Calculated properties

We ran r²SCAN on Ta4V2Ni16Ge7 (I4/mmm) and found that its E_form is -0.34 eV/atom.

When the (10-11) facet of ReAu11Bi6Sb12Te6 (P-3) is calculated with r²SCAN, the surface energy γ is 0.38 J/m^2.

When K2CuVTe4 (Fddd) is calculated with r²SCAN, the electronic contribution to the dielectric constant from r2SCAN is 9.56.

When CaCu2O4 (P4/mnc) is calculated with r²SCAN, the atomic volume is 12.5 Å^3/atom.

We ran r²SCAN on LiThCu4 (F-43m) and found that its E_form is -0.12 eV/atom.

When ZnBeSe2 (I-42d) is calculated with HSE06, the calculated E_gap is 3.58 eV.

When the (110) facet of Li5IrPt4In6 (F-43m) is calculated with r2SCAN+rVV10, the surface energy γ is 1.09 J/m^2.

When Y2Zr2O7 (Fd-3m) is calculated with GGA-PBEsol, the bulk elastic modulus is 175 GPa.

When Ti3Os5Ge2 (R-3m) is calculated with r²SCAN, the atomic volume is 14.2 Å^3/atom.

When Lu2C (P-3m1) is calculated with r2SCAN+D4 (remark: the magnetic order is undecided), the highest magnetic moment on any atom is 0.02 μB, the J_s is 0.05 T and the absolute DOS spin polarization at E_F is 47 %.

We ran r²SCAN on Sc4MoSnB8Sb (P3m1) and found that its E_form is -0.69 eV/atom.

When Ba3Lu3IrO9 (R3) is calculated with r²SCAN, the atomic volume is 15.3 Å^3/atom.

When CaLa2ZrO6 (P21/c) is calculated with r²SCAN, the bulk elastic modulus is 139 GPa.

When a dilute O solute in Ta2WC2 (Pnma) is calculated with r²SCAN, the solution energy of O on the C site is -2.16 eV, the E_sol(O_C) at the solubility limit is 1.76 eV and the ΔV per O-for-C substitution is -0.5 Å3.

When AgMg2AlTe4 (I-4) is calculated with r²SCAN, the modulus of elasticity in shear is 15 GPa and the Young's modulus (Y) is 40 GPa.

When NiSc7I12 (R-3) is calculated with r2SCAN+rVV10, the bulk elastic modulus is 25 GPa.

We ran r²SCAN on the (100) surface of AcCoSi3 (I4mm) (no spin) and found that its vacuum work function is 3.63 eV.

We ran r²SCAN on Ag5Cu2I8 (P-42m) and found that its modulus of elasticity in shear is 6 GPa and its Young's modulus (Y) is 16 GPa.

We ran an optimally tuned hybrid (PBE-based, with a spin-orbit correction) on RbCaVO4 (P21/m) and found that its calculated band gap indirectness (E_dir − E_g) from the optimally tuned hybrid is 0.00 eV.

When Zn2Be4SeS5 (Cm) is calculated with r2SCAN+rVV10, the net magnetic moment μ is 0.00 μ_B/atom.

When HfZrI8 (P-1) is calculated with r²SCAN, the bulk elastic modulus is 6 GPa.

When the (21-31) facet of Mg2Ni3Ga (R-3m) (spin-paired calculation) is calculated with r²SCAN, the surface energy γ is 1.74 J/m^2.

When ScNbO4 (C2/m) is calculated with GGA-PBEsol, the bulk elastic modulus is 164 GPa.

We ran HSE06 on FeW4(N2)2(N3)22Br (P1) and found that its calculated E_g^dir is 0.56 eV.